First-principles data

1. La<sub>3</sub>FeC<sub>4</sub> (C2/m): r²SCAN electrons per atom (filled shells, La 5d) 2.0, band centre from the Fermi level (filled shells, La 5d) -2.56 eV, electrons per atom (filled shells, La 4f) 0.2, band centre from the Fermi level (filled shells, La 4f) -1.97 eV, electrons per atom (filled shells, Fe 3d) 6.8, band centre from the Fermi level (filled shells, Fe 3d) -1.90 eV
2. Fe(SeO<sub>4</sub>)Cl (P4/nmm): HSE calculated band gap 3.4 eV
3. Ba3Ce2ZrAs6 (C2/m): r²SCAN+rVV10 mean Bader charge (Ba) 1.29 e, mean Bader charge (Ce) 1.66 e, mean Bader charge (Zr) 1.83 e, mean Bader charge (As) -1.51 e
4. CuSb2 (P-3m1): r²SCAN+rVV10 interband ε2 (0.5 eV) 68, interband ε2 (0.75 eV) 57, interband ε2 (1 eV) 54, interband ε2 (1.25 eV) 56, interband ε2 (1.5 eV) 50, interband ε2 (2 eV) 25
5. Ca<sub>2</sub>Ni<sub>4</sub>ZnGe<sub>3</sub> (P-4m2): r²SCAN bulk modulus 106 GPa
6. Pt<sub>7</sub>Ag<sub>6</sub> (R-3m): r²SCAN volume 17 Å³/atom
7. BaPdAgSb<sub>2</sub> (I-4m2): r²SCAN+rVV10 states at Fermi level with spin-orbit coupling 0.28 per eV per atom
8. CaCuAu<sub>11</sub> (C2/m): r²SCAN mean Bader basin volume (Ca) 14.0 Å³, mean Bader basin volume (Cu) 11.4 Å³, mean Bader basin volume (Au) 19.7 Å³